DFT results

cyclo[C(CCH)CHCH(O)CHCH] adsorbed on Ru(10-11) / optB88-vdW//rev-vdW-DF2 (remark: the same calculation in rev-vdW-DF2 missed its lab check) / formation energy relative to CH4(g), H2O(g) and H2(g) 6.11 eV
N on O's site in amorphous In-Ga-Zn oxide (In:Ga:Zn = 2:1:3), mean over sites, Fermi level at the conduction band minimum, against ½N2 and ½O2 / DD-PBE0 (remark: a learned potential made the glass; not checked against measurements, and a related check on crystals missed) / formation energy at charge +1 5.62 eV / formation energy at charge -1 3.75 eV
atomic Ti adsorbed on Si-terminated C54-TiSi2(111) precovered with 8.8 Si per nm², 1.36 nm² cell / r²SCAN+rVV10//rev-vdW-DF2 (remark: the same calculation in rev-vdW-DF2 missed its lab check on clean surfaces) / formation energy against Ti(s) -0.83 eV / weakening of adsorption relative to the clean surface (positive if weaker) -0.45 eV
an O vacancy near the interface of SiO2 on 4H-SiC(1-100), 4.6 Å into the amorphous SiO2 from interface 2, at a site bonded to 2 Si, Fermi level at the VBM of 4H-SiC, against O2 molecules / DFT-r2SCAN (remark: one site in one model; not checked against measurements) / formation energy of the defect with charge q = +1 4.99 eV / formation energy of the defect with charge q = 0 6.75 eV / formation energy of the defect with charge q = -1 9.65 eV / formation energy of the defect with charge q = -2 13.08 eV
an interstitial O2 molecule in amorphous In-Zn oxide (In:Zn = 1:5), at a site beside a void where it rests at charge 0 as a triplet O2 molecule, with O bonded to In at 2.62 Å, and O bonded to Zn at 2.44 Å, Fermi level at the conduction band minimum, against O2 gas / DFT-HSE06 (remark: a learned potential made the glass; not checked against measurements, and a related check on crystals missed; without dispersion; one site in one model; includes a lasting rearrangement of the glass) / formation energy at charge -1 -0.43 eV / formation energy at charge -2 -0.95 eV
N_O defect in a-In-Ga-O (In/Ga = 2/1), O site initially coordinated by four In (2.08, 2.14, 2.15, 2.40 Å), Fermi level at the CBM, chemical potentials from ½N2 and ½O2 / HISS (remark: a learned potential made the glass; not checked against measurements, and a related check on crystals missed; a single hole may be bound too weakly; one site in one model) / formation energy at charge 0 4.79 eV
AlF2 adsorbed on Ir(111) / r²SCAN+rVV10//rev-vdW-DF2 (remark: the same calculation in rev-vdW-DF2 missed its lab check) / E_f [reference phases: Al(s), HF(g), H2(g)] -4.50 eV
nitrogen incorporated in place of oxygen in an amorphous InGaZnO4 network quenched at 270 kelvin per picosecond, oxygen position formerly bound to zinc (1.93 Å) and indium (2.06, 2.13 Å), electron chemical potential at the CBM, atomic references ½N2 and ½O2 / DD-PBE0 (remark: a learned potential made the glass; not checked against measurements, and a related check on crystals missed; one site in one model; includes a lasting rearrangement of the glass) / formation energy at charge +1 6.03 eV
O interstitial in an amorphous In-Zn mixed oxide (In:Zn = 1:1 by moles of metal), at a site where it rests at charge 0 as a peroxide ion, with O bonded to In at 2.19 Å, In at 2.23 Å, In at 2.30 Å, and O bonded to Zn at 1.99 Å, In at 2.27 Å, Fermi level at the conduction band minimum, against ½O2 / DFT-HSE06 (remark: a learned potential made the glass; not checked against measurements, and a related check on crystals missed; one site in one model; includes a lasting rearrangement of the glass) / formation energy at charge -2 -0.43 eV
V_O defect in the interface region of SiO2 on Si(110), depth 5.5 Å from interface 2 into amorphous SiO2, site bonded to 2 Si, EF at VBM(Si), relative to gas-phase O2 molecules / HISS (remark: one site in one model; not converged with the cell's size; not checked against measurements) / formation energy of the defect with charge q = +2 7.80 eV
H_O in a-InGaO (In:Ga = 3:1), mean over sites, EF = Ec, versus ½O2 and ½H2 / DD-PBE0 (remark: a learned potential made the glass; not checked against measurements; some of its traps are shallow in r2SCAN, and may ionise in a larger cell) / formation energy at charge -1 4.63 eV
CH3CHCHC adsorbed on Ni/Si-terminated NiSi(111) / optB88-vdW//rev-vdW-DF2 (remark: the same calculation in rev-vdW-DF2 missed its lab check) / E_form using CH4 gas and H2 gas as references 3.61 eV
interstitial H in amorphous In-Ga oxide (In:Ga = 1:2), mean over sites, Fermi level at the conduction band minimum, against ½H2 / HISS (remark: a learned potential made the glass; not checked against measurements) / formation energy at charge +1 -0.17 eV / defect formation energy for q = -1, with only the hydride counted at q = -1 0.60 eV
atomic H on N-precovered Mo(110) (6.8 N/nm²), in-plane cell area 1.75 nm² / optB88-vdW//rev-vdW-DF2 (remark: the same calculation in rev-vdW-DF2 missed its lab check on clean surfaces) / formation energy E_f with respect to gaseous H2 -0.53 eV
O-vacancy defect in amorphous In2O3, mean over sites, Fermi level at the conduction band minimum, against ½O2 / DD-PBE0 (remark: a learned potential made the glass; not checked against measurements; some of its traps are shallow in r2SCAN, and may ionise in a larger cell) / formation energy at charge 0 3.24 eV
cyclo[CH2CH2CH2CH2CH] adsorbed on Al/Sc-terminated Al3Sc(111) / optB88-vdW//rev-vdW-DF2 (remark: the same calculation in rev-vdW-DF2 missed its lab check) / E_form using CH4 gas and H2 gas as references 3.52 eV